DFT results

Compound & Symmetry & Functional & Mean interband ε2 from 800 to 2500 nm \\
\hline
orthorhombic PdAsS & Pmn2$_1$ & r2SCAN & 20 \\